Simulation summary

crystal, system, functional, remark, log10 of the forward rate constant in s⁻¹ (200 °C), log10 of the forward rate constant in s⁻¹ (300 °C), log10 of the forward rate constant in s⁻¹ (400 °C), "log10 of the backward rate constant in s⁻¹ (300 °C, per site at unit coverages)"
elementary step N2H4* → 2 NH2* over Rh(111) in the presence of 1.3 coadsorbed acac ligands per nm², "1.57 nm² cell, acac: acetylacetonate", harmonic transition-state theory on r2SCAN+rVV10//rev-vdW-DF2, the same calculation in rev-vdW-DF2 missed its lab check on clean surfaces' barriers; the slab's lower magnetic state isn't used, 7.9, 8.9, 9.6, -2.7